First-principles data

hybrid DFT (HSE06) run on Fe5Sb3As (space group Imm2) (remark: doubtful: it includes the strain energy of another functional's geometry) finished: energy of mixing from Fe5Sb4 and Fe5As4 in the Imm2 structure = 21.37 meV/atom